Computed values

Ba4SrCaO6 (C2/m); DFT-PBEsol; ΔE_mix vs. C2/m Sr5CaO6 and C2/m Ba5CaO6: 9.480 meV per atom